DFT results

Crystal, Case, Functional, Remark, ¹⁷⁷Hf isotropic hyperfine parameter a_iso [MHz], ¹⁷⁷Hf anisotropic hyperfine parameter b (A∥ = a + 2b) [MHz]
monoclinic hafnia, "Lu_Hf–V_O complex, charge 0, spin 1/2, on the O site with 3 Hf at a mean 2.08 Å, about C1 symmetry, nucleus: Hf with 6 O at 2.04 to 2.23 Å, 3.44 Å from the atom with the most spin", r2SCAN on HSE06 geometries, "hardly checked against measurements for such a metal; the orbital term is left out, and may be large; the isotropic part lacks core polarization", 82.1, 9.54